Calculated properties

r2SCAN run on silicon on the gallium site near the interface of SiO2 on polar-face GaN, 3.3 Å from the SiO2/Ga-face GaN(0001) interface (interface 1), on the GaN side (remark: one site in one model; shallow levels aren't counted) finished: thermodynamically stable charge state for E_F at the GaN valence band maximum = 1 e, stable charge state at the CBM of GaN = 0.00 e
HISS run on a Ga vacancy near the interface of Al2SiO5 on GaN(0001), 0.8 Å into the GaN from interface 1, the Ga face, (0001), of GaN against Al2SiO5, at a site bonded to 3 N + 1 O (remark: one site in one model; shallow levels aren't counted; the defect moves or rebonds away from this site; includes a wider rearrangement of the stack; a broken-symmetry spin state) finished: thermodynamically stable charge state for E_F at the GaN valence band maximum = 4 e, stable charge state at the CBM of GaN = -3 e
r2SCAN run on O on N's site with added H near the interface of Si3N4 on the polar faces of GaN, 1.4 Å from the Si3N4/Ga-face GaN(0001) interface (interface 1), on the GaN side (remark: one site in one model; shallow levels aren't counted; its depth differs with its charge) finished: thermodynamically stable charge state for E_F at the GaN valence band maximum = 2 e, stable charge state at the CBM of GaN = 0.00 e